## MnNi5Te (P4/mmm)
r2SCAN results
field gradient Vzz (Mn): -0.83 ×10²¹ V/m²
field gradient's asymmetry (Mn): 0.00
quadrupole coupling size (Mn): 6.59 MHz
highest NQR line (Mn): 1.98 MHz
field gradient Vzz (Te): 4.91 ×10²¹ V/m²
field gradient's asymmetry (Te): 0.00

## VCrP4 (Cm)
r2SCAN results
elastic constant (C44): 153 GPa
elastic constant (C55): 141 GPa
elastic constant (C66): 125 GPa
elastic constant (C15): 7.4 GPa
elastic constant (C25): 14.6 GPa
elastic constant (C35): -8.9 GPa

## LaMgRu (P-62m)
r2SCAN results
absorption of a small sphere in water (400 to 700 nm): 14 μm²/μm³
absorption of a small sphere in water (700 to 1350 nm): 3.7 μm²/μm³

## PdCu6Ge2 (Immm)
r2SCAN results
mean Bader basin volume (Pd): 16.3 Å³
mean Bader basin volume (Cu): 11.9 Å³
mean Bader basin volume (Ge): 15.8 Å³